According to PET-MAD, the (10-1) As2Ca6Se3 surface [C2/m, no. 12] has an adsorption energy of whole CO by a learned potential, which relaxed the structures of -0.57 eV.